DFT results

With LAK on r²SCAN geometries, we obtain for Mo_Zn-doped MgZnO2 (Pmc2_1, 3.12% of Zn sites, 6.6×10^20 cm^-3) (ordered alloy, periodic array of neutral dopants, at the undoped r2SCAN lattice, site symmetry 1, no spin-orbit coupling) (remark: not checked against measurements; another form is close in energy, and other methods may prefer it) a mean energy of the second-lowest majority-spin Mo d level in the conduction band (above the valence band edge) of 4.91 eV, a bottom of the second-lowest majority-spin Mo d level in the conduction band (above the valence band edge) of 4.59 eV, a top of the second-lowest majority-spin Mo d level in the conduction band (above the valence band edge) of 5.23 eV, a filling of the second-lowest majority-spin Mo d level in the conduction band of 0.0 % and a share on Mo of the second-lowest majority-spin Mo d level in the conduction band of 36 %.